Computed values

Compound  Space group  Case  Theory  Remark  Result
Ti4C3  R-3m  Cd substituting for Ti (site 2 of 2), 1 in 16  DFT-PBEsol  -  lattice constant a 3.527 Å; lattice constant c 24.40 Å; mean distance from the doped site to its 4 nearest neighbours 2.348 Å; change in volume per atom 1.387 %
hexagonal WMoSb₂  #187  -  AM05  -  density of states within about 0.2 eV of the Fermi level 0.531 states/eV per atom; mean Fermi velocity 4.877 10⁵ m/s
(010)-oriented C54-titanium disilicide surface  -  6.2 Å thin film  DFT-PBEsol  doubtful: it includes the strain energy of another functional's geometry  surface energy 2.11 J/m²
Sn2GeSiO8  Cmm2  -  DFT-PBEsol  -  lattice constant a 6.406 Å; lattice constant b 6.422 Å; lattice constant c 6.019 Å